Computed values

Within r2SCAN meta-GGA, Bi_{Te} (next to 1 Hg and 3 Zn) in BeHg3Zn2Te6 (space group #8) (1 in 18) is found to have a substitution energy E_sub of 1.8 eV.